Simulation summary

1. intermetallic Cu3Rh (Immm, orthorhombic): AM05 atomic volume 11.9 Å3/atom
2. bulk Janus 3R-MoSSe, +1.5% biaxial (0001) strain at constant perpendicular cell length: GAM calculated minimum direct energy gap 1.421 eV
3. CdGa2SiAs4 (I-42m, tetragonal): LDA conduction-band effective mass 0.03 m₀
4. Au2HgSiS2Se2 (C2, monoclinic): HSE calculated minimum direct energy gap 2.366 eV